[r2SCAN] YNi3Ga2 in P-62m: resistivity–mean free path product along the worst axis = 22.2 ×10⁻¹⁶ Ω m²